HgPbSTe [R3m, no. 160], on the lattice of CdPbSTe by PET-OMAD-S (machine-learned potential) => lowest q = 0 optical phonon frequency ν$_{opt}$ (minus sign if imaginary) 58.43 cm⁻¹
ZrCo$_{3}$B$_{2}$ [P6/mmm, no. 191], +2% uniaxial strain along [11-20], other dimensions held by PET-OMAD-S (machine-learned potential) => lowest q = 0 optical phonon frequency ν$_{opt}$ (minus sign if imaginary) 140.4 cm⁻¹
Ba$_{2}$TiSnO$_{6}$ [Fm$\bar{3}$m, no. 225], +2.4% biaxial strain in the (001) plane by PET-OMat-S (machine-learned potential) => lowest q = 0 optical phonon frequency ν$_{opt}$ (minus sign if imaginary) 105.7 cm⁻¹
GaBNAs [P$\bar{6}$m2, no. 187], +1% uniaxial strain along [11-20] by PET-OMAD-S+D3(BJ) (machine-learned potential) => lowest q = 0 optical phonon frequency ν$_{opt}$ (minus sign if imaginary) 37.29 cm⁻¹